wurtzite Al0.67Sc0.33N with Ca on 8.33% of the cation sites and Ti on 8.33% of the cation sites, stress-free, one quasi-random Al24Sc16Ti4Ca4N48 cell, single domain
functional: r2SCAN+rVV10
clamped-ion elastic constant C33: 331 GPa